rhombohedral NbSiC2 (11-20) (No. 160), 4.8 Å thick film by PBEsol -> surface formation energy 2.0 J/m^2
AlVC2 (P63mc), (10-10) surface, 8.6 Å film by LDA (remark: doubtful: it includes the strain energy of another functional's geometry) -> surface formation energy 2.1 J/m^2